Computed values

[Au(C2H5NO2)(OH)(H2O)2]²⁺ dissolved in water, square planar, singlet, ligand bound by 1 amine N, protonated at carboxyl O; ligand, in any protonation state: glycinate | B3LYP-D4/C-PCM with no outer waters | Au–N coordination bond length for the ligand's amine group: 2.029 angstrom | Au–O distance to the hydroxido ligand: 1.943 angstrom | length of the shortest Au–OH₂ bond: 2.064 angstrom | largest Au–Ow bond distance: 2.082 angstrom